HSE06 predicts that an O dangling bond (backed by one Si) with added F near the interface of SiO2 on the polar faces of 4H-SiC (3.3 Å into a-SiO2 from interface 1 (a-SiO2 on Si-face (0001) 4H-SiC)) (remark: one site in one model; a lower structure may be missing; the passivant doesn't stay bonded at the defect; the defect moves or rebonds away from this site; its depth differs with its charge; this method missed its lab check) has a thermodynamic transition level ε(+1/-1) relative to the 4H-SiC valence band maximum of 1.35 eV and a thermodynamic transition level ε(-1/-2) relative to the 4H-SiC valence band maximum of 2.95 eV.